First-principles data

r²SCAN+rVV10 gives a C atom (in C6H18Cl2GeSbSi2; bonded to 3 H and Si; one of 6 alike) of the adsorbed product of the step O-GeCl3* + Sb(SiMe3)3 → O-GeCl2(Sb(SiMe3)2)* + SiMe3Cl (earlier: GeCl4 binds at O-H and loses Cl as HCl) on α-cristobalite SiO2(101) with 4.9 single silanols per nm² (coverage 0.61 per nm²) (remark: the product may have lower forms) a length of the C–H bond of 1.09 Å, a length of the C–Si bond of 1.87 Å and a perpendicular height above the outermost heavy atom of the adsorbate-free substrate of 3.5 Å.